Simulation summary

r²SCAN+rVV10 gives the band of the O-H stretch of hydrogen-bonded OH bonded to two Hf (2 modes per cell) at the reacting site before the step O-H* + MoOCl4 → O-MoOCl3* + HCl on hydroxylated (1̄11) surface of monoclinic HfO₂ with 2.3 terminal OH/nm² and 2.3 bridging OH/nm² (in-plane cell area of 1.3 nm²) (remark: such values missed their lab check in r2SCAN+rVV10; other bonds also changed, which the equation doesn't show) a harmonic wavenumber (intensity-weighted mean) of 3110 cm-1 and a harmonic wavenumber with D in place of H of 2269 cm-1.
hybrid DFT (HSE06) predicts that a regular Si atom (as a self-trapping site) near the interface of amorphous HfO2 on amorphous SiO2 (2.9 Å from interface 1 in a-SiO₂, coordinated by 4 O) (remark: one site in one model; one charge is only metastable; a nearby site is lower; not converged with the cell's size; this method missed its lab check; includes rebonding) has a mass-weighted displacement ΔQ between the charge states (0/-2) of 12.3 amu^½ Å.
rev-vdW-DF2 predicts that the reaction Ni(acac)2(g) + 23 O3(g) → Ni(s) + 10 CO2(g) + 23 O2(g) + 7 H2O(g) (acac: acetylacetonate) (remark: this method missed its lab check, putting depositions too far uphill) has an electronic reaction energy of -77.29 eV, a reaction free energy with each gas at 1 bar (200 °C) of -88.03 eV, a reaction free energy with each gas at 1 bar (300 °C) of -90.32 eV and a reaction free energy with each gas at 1 bar (400 °C) of -92.56 eV.
r²SCAN+rVV10 on rescaled rev-vdW-DF2 geometries gives atomic P at the stepped Ir(211) surface (phosphorus coverage of 1.4 nm⁻², most stable position) (remark: the same calculation in rev-vdW-DF2 missed its lab check on pure metals) an adsorption energy (P taken from gaseous PH3 minus 3/2 H2, negative if exothermic) of -2.87 eV.
HSE06 on r²SCAN geometries gives an O atom (bonded to 2 In and 2 Zn at 1.91 to 2.25 Å) in amorphous 2:1:3 indium-gallium-zinc oxide (undefected host, quenched structure no. 3) (remark: such values missed their lab check; a learned potential made the glass) a quadrupole coupling C_Q of ¹⁷O of -1.89 MHz.
DFT (r2SCAN) predicts that an O atom (bonded to 1 Ga and 2 Zn; 3.71 Å from the defect) at an O vacancy (charge +2; the missing O was bonded to 3 In and 1 Ga; nearest metals In at 2.2 Å, In at 2.3 Å, Ga at 2.4 Å, In at 2.5 Å and In at 3.3 Å) in amorphous 2:1:1 indium-gallium-zinc oxide (remark: not checked against measurements; a learned potential made the glass; without the cell's charged background, about 0.2 eV higher per unit of positive charge; with the core hole its sign may differ) has an initial-state O 1s binding-energy shift (relative to its element's mean in the defect-free film) of -0.60 eV and an initial-state O 1s binding-energy shift (relative to the same atom without the defect) of 0.30 eV.
PBE0-D3(BJ)/SMD//B3LYP-D4 predicts that the aqueous oxidation of the Si-Si bond of SiH2-SiH2 in the ring SiH2(SiH2)5 (a cluster model of amorphous silicon) by peracetic acid (oxidation in a single elementary step, 1 molar etchant, 3 more waters included explicitly) (remark: this method missed its lab check) has a Gibbs energy barrier at 25 °C (largest rise from the reactants or any minimum reached first) of 104.5 kJ/mol and a log10 of the Eyring rate per bond in s⁻¹ (25 °C, 1 mol/L of etchant) of -5.5.
HISS gives an O-vacancy center plus extra H in the near-interface region of the HfO₂/Ge(001) structure (a-HfO₂, 0.4 Å from interface 1 = upper Ge(001) surface in contact with HfO₂) (remark: one site in one model; includes a wider rearrangement of the stack; the passivant doesn't stay bonded at the defect; not checked against measurements) a binding energy (positive if bound) relative to a free H atom (charge -1 before and after) of 3.15 eV.
r²SCAN+rVV10 predicts that the reaction Si-H + CH3OH → Si-OCH3 + H2 of one molecule with one Si-H bond in amorphous H₁₂Si₁₀₈ (a-Si:H, 10 at.% H) (at one 1.49 Å bond picked as typical, with the attacked Si bonded to 1 H and 3 Si, and the leaving H to 1 Si, in the product) (remark: a learned potential made the glass) has a distance from the attacked Si to the molecule's O of 1.66 Å.
ωB97X-D3(BJ) predicts that the reactant complex of the gas-phase protolysis TaCl5 + CH3CH2OH → Ta(CH3CH2O)Cl4 + HCl (singlet) has a Ta-Cl distance (bond that the reaction breaks) of 2.35 Å, a Ta-Cl Mayer bond order (bond that the reaction breaks) of 1.05, a H-O distance (bond that the reaction breaks) of 0.97 Å, a H-O Mayer bond order (bond that the reaction breaks) of 0.92, a Ta-O distance (bond that the reaction forms) of 2.25 Å and a Ta-O Mayer bond order (bond that the reaction forms) of 0.38.
HSE06-D3(BJ)//r²SCAN+rVV10 predicts that the etch step (*O)SiF3 + HF(g) → *OH + SiF4(g) (HF breaking the last Si-O back bond, with a neighbouring group of the surface as the proton's relay; once the site has reacted with 2 HF) on a-SiO₂ slab carrying 1.4 free OH per nm² of surface (reaction site: Si, initial bonds to F: 1.56, 1.57 and 1.58 Å, to O: 1.59 Å, bond broken: 1.59 Å, cell area: 1.45 nm²) (remark: one patch of a glass that a learned potential made; one site of one small amorphous model; the saddle covers only a later part of the step; the surface is metastable, as it has a lower form) has a computed gap of the thin slab with its surface states (at the transition state) of 6.70 eV.
binary-encounter-Bethe (BEB) theory on G0W0 levels//ωB97X-D3(BJ) gives gaseous YO (name: yttrium monoxide) (remark: not checked against measurements) a total electron-impact ionization cross section at 50 eV of 7.75 Å², a total electron-impact ionization cross section at 70 eV of 7.80 Å², a total electron-impact ionization cross section at 100 eV of 7.40 Å², a total electron-impact ionization cross section at 200 eV of 5.77 Å², a total electron-impact ionization cross section at 500 eV of 3.38 Å² and a total electron-impact ionization cross section at 1000 eV of 2.05 Å².
ωB97M-V//ωB97X-D3(BJ) predicts that the gas-phase protolysis Cu(hfac)(vtms) + H2O2 → Cu(vtms)(OOH) + Hhfac (Hhfac: hexafluoroacetylacetone (enol), hfac: hexafluoroacetylacetonate, vtms: vinyltrimethylsilane, SiC5H12) (remark: this method missed its lab check on transition metals' reaction enthalpies) has a reaction enthalpy at 298 K of 121.5 kJ/mol, a Gibbs energy of reaction at 100 °C and 1 bar of 108.9 kJ/mol, a Gibbs energy of reaction at 200 °C and 1 bar of 105.2 kJ/mol, a Gibbs energy of reaction at 300 °C and 1 bar of 101.3 kJ/mol and a Gibbs energy of reaction at 400 °C and 1 bar of 97.4 kJ/mol.
harmonic transition-state theory on rev-vdW-DF2 gives Ni–ligand bond scission in Ni(CH₃CH(CH₃)NC(CH₃)NC(CH₃)CH₃)* forming Ni* and CH₃CH(CH₃)NC(CH₃)NC(CH₃)CH₃* on Ni₂Al₃(101̄1) with Al termination (remark: this method missed its lab check on barriers; the barrier may be far too high, as the top wasn't joined to the reactant; no saddle, as the path falls straight to the products) a log10 of the forward rate constant in s⁻¹ (200 °C) of 9.3, a log10 of the forward rate constant in s⁻¹ (300 °C) of 9.8, a log10 of the forward rate constant in s⁻¹ (400 °C) of 10.1 and a log10 of the backward rate constant in s⁻¹ (300 °C, per site at unit coverages) of 9.1.
B3LYP-D4/C-PCM gives the fourth transition state in the aqueous cleavage of the Y-O bond of YF2(H2O)-OY(OH)2(H2O) (a cluster model of Y2O3) by H2O2 (keeping its O-O bond) (3 further explicit waters, etchant at 1 mol/L, a path on which the metal first binds the new group; at this point: Y-O breaks) a Y-O distance (bond to the leaving group) of 3.014 Å and a magnitude of the imaginary frequency of 97 cm-1.
PBE0-D3(BJ)//ωB97X-D3(BJ) predicts that the gas-phase dissociative electron attachment e⁻ + Fe(CO)3(thf) → Fe(CO)2(thf)⁻ + CO (thf: tetrahydrofuran) (remark: not checked against measurements; a ground state's spin is unsure) has a thermochemical threshold energy at 0 K of 1.33 eV.
ωB97M-V/SMD//B3LYP-D4 gives the aqueous cleavage of the Si-O bond of Si(CH2CH2CF3)(OH)2-OSiH3 (a cluster model of a low-k film or a silane's monolayer) by HF2⁻ (3 further explicit waters, etchant at 1 mol/L, associative path) (remark: this method missed its lab check) a gas-phase electronic part of the Gibbs energy barrier at 25 °C of -103.8 kJ/mol, a continuum solvation part of the Gibbs energy barrier at 25 °C of 84.0 kJ/mol, a zero-point part of the Gibbs energy barrier at 25 °C of 14.3 kJ/mol, a thermal enthalpy part of the Gibbs energy barrier at 25 °C of -0.6 kJ/mol and an entropic (-TΔS) part of the Gibbs energy barrier at 25 °C of 58.2 kJ/mol.
hybrid DFT (HSE06) gives a Mn(Al) center in rhombohedral perovskite LaAlO₃ (total spin moment of 4 μB in the 0 charge state and 5 μB in the -1 charge state) (remark: from an extrapolated curve; such barriers missed their lab check, and real ones can be far lower) a classical capture barrier from the configuration-coordinate curves (electron capture at charge 0) of 0.03 eV and a classical capture barrier from the configuration-coordinate curves (hole capture at charge -1) of 0.97 eV.
DFT (r2SCAN) gives the C(O)-C(O) associate in corundum (Al₂O₃) (lowest-energy structure taken separately for each charge) (remark: not checked against measurements) a relaxation volume (charge +1, Fermi level at the valence band top) of 10.1 Å³ and a relaxation volume (charge +1, Fermi level at the conduction band bottom) of 18.1 Å³.
r²SCAN on HSE06 geometries predicts that the F(O)-Sc(Hf) associate in HfZrO₄ (Pc, no. 7) (polar orthorhombic phase, Hf and Zr in alternate (001) planes, charge +1, spin 1/2, on the O site with 2 Hf and 1 Zr at a mean 2.11 Å, about C1 symmetry, nucleus: Sc with 6 O at 2.07 to 2.25 Å and 1 F at 2.15 Å, part of the defect, 2.25 Å from the atom with the most spin) (remark: not checked against measurements; a lower, rearranged state exists) has a quadrupole coupling eQVzz/h of ⁴⁵Sc of 16.6 MHz.
HSE06 on r²SCAN geometries predicts that interstitial Be at the P core of the 30° Shockley partial in cubic InP (F4̄3m, no. 216) (Burgers vector 1/6⟨112⟩, line along ⟨110⟩, glide plane (111), core structure: glide set, with its core atoms paired along the line, one defect per 16.7 Å of line) (remark: the same calculation in r2SCAN missed its lab check in Si) has a binding energy to the dislocation (positive if they attract, Fermi level at mid-gap, charge 0 at the core and +2 in the bulk) of 1.57 eV.
r²SCAN+rVV10 gives 6-atom Mg nucleus on a Mo(110) substrate (lowest-energy structure found, unreacted with the surface) (remark: this method missed its lab check; a larger cell may hold a lower, longer shape) a binding energy per atom against isolated adatoms (positive if bound) of 0.13 eV, an energy to detach one atom as an isolated adatom of 0.22 eV, an energy per atom relative to the bulk metal of -0.63 eV, a binding energy per atom against free atoms (positive if bound) of 2.45 eV, an energy to split into adsorbed clusters of 4 and 2 atoms of 0.36 eV and an energy to split into adsorbed clusters of 3 and 3 atoms of 0.35 eV.
r²SCAN+rVV10//rev-vdW-DF2 predicts that RuF₅* → RuF₄* + F* on Ru/Si-terminated CsCl-type RuSi(110) with 10.3 H/nm² preadsorbed (in-plane cell area 0.97 nm²) (remark: the same calculation in rev-vdW-DF2 missed its lab check on clean surfaces' barriers; the barrier may be far too high, as the path may not begin at the reactant's lowest pose; the layer rearranges into a higher form than its reference, and a lower one may exist; the barrier may be far too high, as the top wasn't joined to the reactant; no saddle, as the path falls straight to the products) has an energy of the proposed path's top relative to the gas-phase reactant of -4.18 eV.
transition-state theory on PBEsol with r²SCAN+rVV10's prefactor predicts that a single Na adatom on Si(100)-(2×1), with one H on each dimer atom (remark: the same calculation in r2SCAN+rVV10 missed its lab check on barriers) has a rate per path of hopping in the second easiest direction (25 °C) of 1.6e+06 s⁻¹, a rate per path of hopping in the second easiest direction (100 °C) of 2e+07 s⁻¹, a rate per path of hopping in the second easiest direction (250 °C) of 3.7e+08 s⁻¹ and a rate per path of hopping in the second easiest direction (400 °C) of 1.9e+09 s⁻¹.